With r²SCAN with HSE06 band edges, we obtain for a Mo contact to GaAs(100) (remark: this method failed a lab check: a barrier's change between two contacts on one III–V crystal; this method failed a lab check: a barrier's change between two nitrides or other such compounds on Si or Ge) a barrier height Φ_Bn of 0.719 eV and a barrier height Φ_Bp of 0.507 eV. When Mo on GaAs is measured, the Schottky barrier for electrons is 0.68 eV and the Schottky barrier for holes is 0.575 eV (p++ heavily doped).